Calculated properties

With r²SCAN, we obtain for monoclinic SrLaN4 [C2, monoclinic] a resistivity times mean free path along worst axis of 31.9 ×10⁻¹⁶ Ω m².
Calculations on orthorhombic Sr5Ag2Ga2 [Cmce, orthorhombic] with r²SCAN yield a resistivity times mean free path along worst axis of 45.2 ×10⁻¹⁶ Ω m².
With r²SCAN, we obtain for PdCu2Au2Zn2 [C2/m] a resistivity times mean free path along worst axis of 10.8 ×10⁻¹⁶ Ω m².
With r²SCAN, we obtain for orthorhombic Y6MgRu5 [Immm, orthorhombic] a resistivity times mean free path along worst axis of 16.9 ×10⁻¹⁶ Ω m².
With r²SCAN, we obtain for tetragonal Sc2Rh5P2 [P4/mmm, tetragonal] a resistivity times mean free path along worst axis of 21.6 ×10⁻¹⁶ Ω m².
With r²SCAN, we obtain for orthorhombic Pd2BiTe [Pbcm, orthorhombic] a resistivity times mean free path along worst axis of 21.3 ×10⁻¹⁶ Ω m².
With r²SCAN, we obtain for Zr3WMn8 [P1] a resistivity times mean free path along worst axis of 42.2 ×10⁻¹⁶ Ω m² and a spin polarisation of current of 16 %.
With r²SCAN, we obtain for tetragonal Sc2NiZn [P4/mmm, tetragonal] a resistivity times mean free path along worst axis of 11.0 ×10⁻¹⁶ Ω m².
With r²SCAN, we obtain for hexagonal Ba2Ag3Sn6 [P-62m, hexagonal] a resistivity times mean free path along worst axis of 39.3 ×10⁻¹⁶ Ω m².
Calculations on triclinic Ce4Ga2O4S5 [P1, triclinic] with r²SCAN yield a resistivity times mean free path along worst axis of 207 ×10⁻¹⁶ Ω m² and a spin polarisation of current of 100 %.
With r²SCAN, we obtain for monoclinic VCrSi4 [P2, monoclinic] a resistivity times mean free path along worst axis of 56.4 ×10⁻¹⁶ Ω m² and a spin polarisation of current of -76 %.
Calculations on orthorhombic ScCoAl2 [Cmcm, orthorhombic] with r²SCAN yield a resistivity times mean free path along worst axis of 14.5 ×10⁻¹⁶ Ω m².
Calculations on MnFe3P2 [Pm] with r²SCAN yield a resistivity times mean free path along worst axis of 26.5 ×10⁻¹⁶ Ω m² and a spin polarisation of current of 55 %.
With r²SCAN, we obtain for monoclinic Sr8Ag2Al [Cm, monoclinic] a resistivity times mean free path along worst axis of 60.6 ×10⁻¹⁶ Ω m².
With r²SCAN, we obtain for orthorhombic YSc5Ni6 [Cmmm, orthorhombic] a resistivity times mean free path along worst axis of 9.17 ×10⁻¹⁶ Ω m².
With r²SCAN, we obtain for tetragonal YRu2Ga2C [P4/mmm, tetragonal] a resistivity times mean free path along worst axis of 14.3 ×10⁻¹⁶ Ω m².
Calculations on orthorhombic RhCu [Pmmn, orthorhombic] with r²SCAN yield a resistivity times mean free path along worst axis of 10.6 ×10⁻¹⁶ Ω m².
Calculations on tetragonal LaCu6P2 [P4/mmm, tetragonal] with r²SCAN yield a resistivity times mean free path along worst axis of 14.7 ×10⁻¹⁶ Ω m².
With r²SCAN, we obtain for trigonal Ba2RhC2 [P-3m1, trigonal] a resistivity times mean free path along worst axis of 28.8 ×10⁻¹⁶ Ω m².
With r²SCAN, we obtain for orthorhombic Pt5Zn6 [Immm, orthorhombic] a resistivity times mean free path along worst axis of 27.6 ×10⁻¹⁶ Ω m².
With r²SCAN, we obtain for tetragonal Cu2PdAlSe4 [I-42m, tetragonal] a resistivity times mean free path along worst axis of 24.7 ×10⁻¹⁶ Ω m².
With r²SCAN, we obtain for orthorhombic Y4AgInO [Cmcm, orthorhombic] a resistivity times mean free path along worst axis of 159 ×10⁻¹⁶ Ω m².
With r²SCAN, we obtain for monoclinic Mg8PtCu2 [C2/m, monoclinic] a resistivity times mean free path along worst axis of 15.3 ×10⁻¹⁶ Ω m².
With r²SCAN, we obtain for LaTiAs [P4/nmm] a resistivity times mean free path along worst axis of 67.9 ×10⁻¹⁶ Ω m².